First-principles data

the gas-phase abstraction Pt(MeCp)(CH3)3 + Br → Pt(MeCp)(CH2)(CH3)2 + HBr / ωB97X-D3(BJ) / Hirshfeld charge on the Pt in the first product: 0.49 e / Br-H distance (new bond in the second product): 1.42 Å / Br-H Mayer bond order (new bond in the second product): 0.99 / Hirshfeld charge on the Br in the second product: -0.10 e